Simulation summary

[rev-vdW-DF2] the reaction CH2CHCHCH2O* → CH2CHCCH2O* + H* on Ru(10-15): dTS(C-H), breaking bond = 1.58 Å, TS imaginary mode frequency with a frozen slab (absolute value) = 576 cm-1, Bader charge on the adsorbate in the transition state (net) = -0.99 e, ΔE_ZPE‡ for the forward reaction = -0.20 eV